Simulation summary

r2SCAN gives TaRh2 [Pnma] a density of 14.16 g/cm³, a cohesive energy of 6.90 eV/atom and a states at Fermi level of 0.43 per eV per atom.